[AM05] Ti3Nb3Al2C4 (P3m1): electronic density of states near the Fermi level (within about 0.4 eV) = 0.331 states/eV per atom
[SOGGA11] MgSc2In (C2/m): electronic density of states near the Fermi level (within about 0.4 eV) = 0.913 states/eV per atom
[OFR2] SnIn4Te7 (P-3m1): electronic density of states near the Fermi level (within about 0.4 eV) = 0.332 states/eV per atom
[HSEsol] NbPd3 (Fmmm): electronic density of states near the Fermi level (within about 0.4 eV) = 0.338 states/eV per atom